Calculated properties

With r²SCAN+rVV10, we obtain for the short-circuited Ir(110)/Pca2_1-ZrO2(001)/Ir(110) heterostructure (8 cation planes thick, fcc Ir strained to fit the film, abrupt single-domain model, polarization counted from cubic fluorite, polarized from bottom to top, with one O moved from the film's outermost layer into the electrode at the top interface, one per 80 Å², neutral cell, planes counted from the interface that the polarization points away from) (remark: not checked against measurements; an electrode reconstructed; the defect may be spread over several sites) a PDOS of cation plane 1 at the Fermi level of 0.042 per eV per cation, a PDOS of cation plane 2 at the Fermi level of 0.0032 per eV per cation, a PDOS of cation plane 3 at the Fermi level of 0.00017 per eV per cation, a PDOS of cation plane 4 at the Fermi level of 1.2e-05 per eV per cation, a PDOS of cation plane 5 at the Fermi level of 2.4e-05 per eV per cation and a PDOS of cation plane 6 at the Fermi level of 0.00030 per eV per cation.